| crystal | case | functional | remark | Au 4f7/2 core-level binding energy (CLBE, Fermi-level reference, aligned to one measured peak) [eV] | Au 4f7/2 chemical shift referenced to the substrate's own Au 4f7/2 line [eV] |
|---|---|---|---|---|---|
| pristine gold (111) substrate | surface Au atom (bonded to 9 Au, and to Mo of the adsorbate; 0.1 Å above the adsorbate-free surface's top heavy atom) beside the adsorbed product of the step MoO2Cl2 → MoO2Cl* + Cl*, coverage 0.86 per nm² | RPBE ΔSCF on r2SCAN+rVV10 geometries | its lab check passed, but had no case like this; the real surface's full reconstruction is left out; the product may have lower forms | 83.97 | 0.03 |